DFT results

* the reaction Al(CH3)3F* + MoOF3* → Al(CH3)2F* + MoO(CH3)F3* on Mo(110): harmonic transition-state theory on RPBE//rev-vdW-DF2 (remark: a pose with a barely broken bond is lower; only an estimate, as no saddle converged; further bonds break past the saddle) 300 °C reverse rate constant per site at unit coverages, log10(k/s⁻¹) 3.4